AMSET in r2SCAN with spin-orbit coupling gives chalcopyrite BeSnP2 (temperature: 300, carriers: holes, doping: 19) an AMSET-calculated hole mobility μh at room temperature of 275 cm²/Vs, an AMSET-predicted Seebeck coefficient α at nh = 10¹⁹ cm⁻³ and T = 300 K of 281 μV/K and a peak thermoelectric power factor (PF) for holes calculated with AMSET at room temperature of 32.5 μW/(cm K²). AMSET in r2SCAN with spin-orbit coupling predicts that LiCd2InSe4 (space group No. 31) (temperature: 300, carriers: holes, doping: 19) has an AMSET-calculated hole mobility μh at room temperature of 13 cm²/Vs, an AMSET-predicted Seebeck coefficient α at nh = 10¹⁹ cm⁻³ and T = 300 K of 350 μV/K and a peak thermoelectric power factor (PF) for holes calculated with AMSET at room temperature of 12.9 μW/(cm K²). AMSET (r2SCAN's bands fitted to HSE06's, with spin-orbit coupling) gives HgZn2Se3 (space group No. 9) an AMSET-calculated hole mobility μh at room temperature of 25.8 cm²/Vs, a peak thermoelectric power factor (PF) for holes calculated with AMSET at room temperature of 18.0 μW/(cm K²), an AMSET-predicted Seebeck coefficient α at nh = 10¹⁹ cm⁻³ and T = 300 K of 303 μV/K, a maximum p-type thermoelectric figure of merit at room temperature (assumed κL) of 0.35, an AMSET hole mobility along the second-best axis at room temperature of 23 cm²/Vs and a 1/τ_POP (holes, pure crystal, 300 K) of 97.6 per ps.